Calculated properties

## TiTaSb [I4/mmm], +1.8% shear strain between [001] and [110]
HSE results
remark: without LO-TO splitting
highest Γ-point phonon frequency: 253 1/cm